{"compound": "interstitial-type H defect near the interface of an orthorhombic HfO2(100) layer on non-crystalline SiO2", "system": "amorphous SiO2 layer, 0.8 Å away from interface 2, bonded to 1 oxygen when the charge is +1 and to 2 hafnium when it is -1", "method": "HSE", "remark": "one site in one model; one charge is only metastable; the H stays a proton, with its electrons on the stack's own atoms; this method missed its lab check", "position of the +1/0 level above the valence-band top of orthorhombic HfO2 [eV]": 6.30, "transition level below conduction band of orthorhombic HfO2 (+1/0) [eV]": -0.27, "E(+1/0) − EV, with EV of amorphous SiO2 [eV]": 6.73, "(+1/0) charge transition level below the CBM of amorphous SiO2 [eV]": 0.74}